Simulation summary

HSE06+SOC gives the InP/CdS1−xTex (x = 0.0625) interface (substrate: InP(110)) (remark: this method failed a lab check: barrier for electrons) an electron barrier from InP into CdS0.9375Te0.0625 of -0.188 eV.
r²SCAN predicts that largely disordered La on amorphous ZrO2 with 4.5 O/nm² between them (remark: a learned potential made the glass; this method failed its lab check) has an effective work function of 3.582 eV.